Calculated properties

| Compound | Space group | Functional | RPA formation energy per S atom [eV] |
|---|---|---|---|
| CuPdS4 (copper palladium sulfide) | P2/m | derived from the RPA on formation and cohesion (on PBEsol's orbitals) | -0.28 |
| SnS4 (tin sulfide) | P-1 | derived from the RPA on formation and cohesion (on PBEsol's orbitals) | -0.34 |
| InS | Pnnm | derived from the RPA on formation and cohesion (on PBEsol's orbitals) | -1.27 |
| SnTe2S6 | P-3 | derived from the RPA on formation and cohesion (on PBEsol's orbitals) | -0.21 |
| Cu2SeS3 | Pm | derived from the RPA on formation and cohesion (on PBEsol's orbitals) | -0.29 |
| Zn3BeS4 | I-42m | derived from the RPA on formation and cohesion (on PBEsol's orbitals) | -2.11 |
| Be3Ga2B2S9 | P1 | derived from the RPA on formation and cohesion (on PBEsol's orbitals) | -1.58 |